First-principles data

USeBr (P-1)
functional: r²SCAN+rVV10
NV (300 K): 3.3e+20 per cm³
VB1–VB2 splitting in the spin channel of the VBM: 0.00 eV
energy distance to the opposite-spin VBM: 2.00 eV

CuAlSnSe4 (I-4)
functional: r²SCAN+rVV10
electron effective mass m*: 0.20 m_0

ThPuP2 (R-3m)
functional: r²SCAN
real part ε1 of the complex permittivity for 633 nm light: 4.4
Im(ε) at 633 nm: 6.6

Mn2Fe3Nb(PO4)6 (R3)
functional: r²SCAN+U
me* in the ab plane: 43 m_0
me*[001]: 22 m_0

Ca4Bi6O13 (Amm2)
functional: r²SCAN
⟨V_Bader⟩(Ca): 12.0 Å^3
⟨V_Bader⟩(Bi): 21.2 Å^3
⟨V_Bader⟩(O): 15.3 Å^3

Pd14CuAg (Amm2)
functional: r²SCAN
⟨V_Bader⟩(Pd): 15.2 Å^3
⟨V_Bader⟩(Cu): 11.6 Å^3
⟨V_Bader⟩(Ag): 14.8 Å^3

CsTlAgTe2 (C2/m)
functional: r²SCAN+rVV10
⟨V_Bader⟩(Cs): 40.8 Å^3
⟨V_Bader⟩(Tl): 31.2 Å^3
⟨V_Bader⟩(Ag): 24.8 Å^3
⟨V_Bader⟩(Te): 45.1 Å^3

Mg3Fe2O7 (Cmc21)
functional: r²SCAN+U
elastic constant C11: 286 GPa
elastic constant C12: 93.8 GPa
elastic constant C13: 116 GPa
elastic constant C22: 280 GPa
elastic constant C23: 88.2 GPa
elastic constant C33: 277 GPa

PtAuZn (Amm2)
functional: r²SCAN
ωp: 5.81 eV
Fermi velocity vF (rms): 10.5 ×10⁵ m/s
figure of merit ρ0λ: 15.8 ×10⁻¹⁶ Ω m²
ħω_p,min: 4.67 eV
maximum plasma energy ħω_p: 6.89 eV
ρ0λ along the best axis: 11.6 ×10⁻¹⁶ Ω m²

HfNiAu (I4mm)
functional: r²SCAN
shear modulus: 63.9 GPa
tensile modulus: 171 GPa
Poisson's ratio: 0.34
theoretical density: 14.9 g/cm³
bulk modulus under hydrostatic loading: 174 GPa
universal anisotropy index (5G_V/GR + KV/KR − 6): 0.84

NaTlFe2Cl8 (C2/m)
functional: r²SCAN+U+rVV10
avg. Bader charge (Na): 0.89 e
avg. Bader charge (Tl): 0.81 e
avg. Bader charge (Fe): 1.62 e
avg. Bader charge (Cl): -0.62 e

RbSbS6 (P21/c), 121Sb Mössbauer spectrum
functional: r²SCAN+rVV10
isomer shift (IS) at the Sb site relative to InSb: -4.39 mm/s
Sb quadrupole interaction eQV_zz: 11.79 mm/s
electric field gradient Vzz at Sb: -26.9 ×10²¹ V/m²
EFG asymmetry parameter η at the Sb site: 0.15

Cs3O(NO2) (I4cm)
functional: r²SCAN shifted to the HSE06 gap
long-wavelength index of refraction: 1.84
optical dielectric constant: 3.38
real refractive index (589 nm): 1.57
birefringence in the long-wavelength limit: 0.065
birefringence at a wavelength of 589 nm: 0.031
absorption threshold for vertical transitions at α = 1 μm⁻¹: 1.27 eV

GdCuGa3 (I4mm)
functional: r²SCAN
density of electronic states at εF: 0.26 per eV per atom

Ni8Si2B (C2/m)
functional: r²SCAN
density of electronic states at εF: 0.59 per eV per atom

Sr2Pd4CuSn3 (P-4m2)
functional: r²SCAN
mean atomic volume: 22.2 Å³/atom

MnGe2Te2F2 (P-4m2)
functional: r²SCAN
magnitude of the Mn spin magnetic moment with spin-orbit coupling: 4.25 μB

K2Cd(SeO4)2·2H2O (P-1)
functional: r²SCAN
shortest H–O bond length: 0.97 angstrom
shortest Se–O bond length: 1.63 angstrom
shortest Cd–O bond length: 2.27 angstrom
shortest K–O bond length: 2.73 angstrom

InOAt (Pmmn)
functional: r²SCAN+rVV10
CB effective mass mn* within the layers: 0.14 m_0
electron DOS mass mde: 0.14 m_0
effective conduction band density of states (300 K): 1.4e+18 per cm³
energy separation between the two lowest conduction bands: 2.29 eV
mh*: 0.72 m_0
in-plane hole mass: 0.48 m_0

La4Pd12Zn (Im-3m)
functional: r²SCAN
partial DOS of La 5d states at EF per eV and La atom: 0.17
partial DOS of La 4f states at EF per eV and La atom: 0.019
partial DOS of Pd 4d states at EF per eV and Pd atom: 0.033
partial DOS of Zn 3d states at EF per eV and Zn atom: 0.008

Ca8Sb5S (I-4)
functional: r²SCAN+rVV10
avg. Bader charge (Ca): 1.39 e
avg. Bader charge (Sb): -1.91 e
avg. Bader charge (S): -1.59 e

Ba2Rh5Ge4 (Fmmm)
functional: r²SCAN
reflectivity (450 nm): 42 %
reflectivity (550 nm): 48 %
reflectivity (633 nm): 51 %
reflectivity (650 nm): 53 %

AgZnRhF6 (P-31c)
functional: r²SCAN
electric field gradient Vzz at Rh: -2.21 ×10²¹ V/m²
EFG asymmetry parameter η at the Rh site: 0.00
electric field gradient Vzz at F: 12.3 ×10²¹ V/m²
EFG asymmetry parameter η at the F site: 0.86

LiCaGe (Pnma)
functional: r²SCAN
real part ε1 of the complex permittivity for 633 nm light: 2.0
Im(ε) at 633 nm: 5.2

LaMgCdGe2 (I-4m2)
functional: r²SCAN
occupation n_4s per Ge atom: 1.5
occupied Ge 4s band centre relative to EF: -8.64 eV
occupation n_4p per Ge atom: 3.4
occupied Ge 4p band centre relative to EF: -2.79 eV

Zn11In3 (Immm)
functional: r²SCAN
real part ε1 of the complex permittivity for 633 nm light: -38
Im(ε) at 633 nm: 15

HoH2Br (R-3m)
functional: r²SCAN+rVV10
mean atomic volume: 15.2 Å³/atom

Mg3Co2In7 (C2/c)
functional: r²SCAN
⟨V_Bader⟩(Mg): 7.9 Å^3
⟨V_Bader⟩(Co): 20.4 Å^3
⟨V_Bader⟩(In): 27.3 Å^3

Ba2NiBi5 (I4mm)
functional: r²SCAN+rVV10
magnitude of CQ(Ni): 8.19 MHz
highest-frequency Ni NQR line: 4.10 MHz

Mg2Ir3Zn3 (Amm2)
functional: r²SCAN
elastic constant C44: 51.3 GPa
elastic constant C55: 69.5 GPa
elastic constant C66: 76.3 GPa

C11H15ClN4 (P2_1)
functional: r²SCAN+rVV10
⟨V_Bader⟩(C): 9.0 Å^3
⟨V_Bader⟩(H): 6.0 Å^3
⟨V_Bader⟩(N): 16.8 Å^3
⟨V_Bader⟩(Cl): 33.9 Å^3

Y4NiCu3 (Pmm2)
functional: r²SCAN
reflectivity (450 nm): 48 %
reflectivity (550 nm): 58 %
reflectivity (633 nm): 59 %
reflectivity (650 nm): 59 %